Simulation summary

Boltzmann equation in r2SCAN+D4 run on alpha-Hg2MoO4 [C2/c] finished: Wigner coherence term as a fraction of the total lattice thermal conductivity at 300 K (r2SCAN, Boltzmann transport) = 8.92 %, average κL at 300 K (BTE, r2SCAN) = 2.05 W/m·K, mean phonon Γ/ω (r2SCAN+vdW, 300 K) = 3.4 %, r2SCAN BTE phonon thermal conductivity κph in the direction of poorest heat conduction at 300 K = 0.87 W/m·K, κ_lat anisotropy (most conductive over least conductive direction) at T = 300 K in r2SCAN with a dispersion correction = 4.3